Simulation summary

HSE06 gives Cd2AlGa3Se8 (space group C2) a calculated band gap of 2.5 eV.

HSE06 gives a (11-20)-oriented delafossite LaCuO2 surface (space group R-3m) (d_slab = 5.7 Å) a calculated band gap of 3.0 eV.